Compound	Symmetry	Case	Theory	Remark	Result
2H-TaLiS2	-	-	r²SCAN	-	energy of formation -1.41 eV per atom
Zr4Co7Si6	Im-3m	-	r²SCAN	-	density 6.89 g/cm³; energy above competing phases 22 meV/atom; cohesive energy 5.64 eV/atom; states at Fermi level 0.35 per eV per atom
Pd36B7	C2	-	r²SCAN	-	density 10.85 g/cm³; energy above competing phases 32 meV/atom; cohesive energy 4.63 eV/atom; states at Fermi level 0.51 per eV per atom
NdB3C3	Pm-3n	-	r²SCAN	-	volume 8.3 Å³ per atom
Al31MnO47F	P1	-	r²SCAN	the magnetic order is undecided	largest atomic moment 4.01 μB
AuMo2Ti	P4/nmm	-	r²SCAN	-	energy of formation -0.27 eV per atom
TaGa2SbO8	Pc	-	r²SCAN	-	net moment 0.00 μB per atom
Zr5Au2N4	P-3m1	-	r²SCAN	-	calculated band gap 0.00 eV
Sc2Mg2Zr4Nb2Al9	P-6m2	-	r²SCAN	-	shear modulus 80 GPa; Young's modulus 192 GPa
Be3GePN5(101)	P-4	-	r²SCAN	may be polar	surface energy 2.86 J/m²
AlFr6Sb3	P2_1/m	-	r2SCAN+rVV10	-	volume 45.8 Å³ per atom
LiCu4Sb	F-43m	-	r²SCAN	-	net moment 0.00 μB per atom
Al2CoFe	I4/mmm	-	r²SCAN	-	shear modulus 111 GPa; Young's modulus 269 GPa
Cu8PbCa7O16	P4/mmm	-	HSE06	-	volume 12.0 Å³ per atom
MgLiNaSiTe4	I-4	-	r2SCAN+rVV10	-	net moment 0.00 μB per atom
tungsten dinitride (WN2)	P6_3/mmc	H_i defect	the study of a defect (r2SCAN, against HSE06's band edges)	-	defect's formation energy in mid-gap, under the growth that favours it 3.18 eV
NdGaCl4	I41/amd	(213) surface	r2SCAN+rVV10	perhaps lowered by a distortion	surface energy 0.23 J/m²
BaBeO2	I-42d	(100) surface	r²SCAN	perhaps lowered by a distortion	surface energy 0.25 J/m²
Mn7MoAs4	P4mm	-	r²SCAN	-	density 7.14 g/cm³; energy above competing phases 66 meV/atom; cohesive energy 3.60 eV/atom; states at Fermi level 0.38 per eV per atom
PrLiO2(11-1)	P2_1/c	against: Si	band alignment in G0W0 (on r2SCAN's bands)	about 0.4 eV more on a face of like energy; 4f levels left out	ionisation energy by G0W0 5.43 eV; electron affinity by G0W0 -0.27 eV; barrier for holes from silicon by G0W0 at the most stable face -0.50 eV; limiting barrier from silicon by G0W0 -0.50 eV
VMgO3	P-1	-	r²SCAN	-	energy of formation -2.79 eV per atom
TiWCo6	P4/mmm	interstitial H	r²SCAN	-	binding energy of one added H atom 0.17 eV; volume that one added H atom takes up 1.4 Å³; change of the cell's net moment with one H atom added -0.94 μB; net moment lost on adding one H atom 0.94 μB
niobium dioxide chloride (NbO2Cl)	P4/n	-	r²SCAN	-	bulk modulus 40 GPa
Hf10BiCeO24	P1	-	r²SCAN	-	calculated band gap 0.23 eV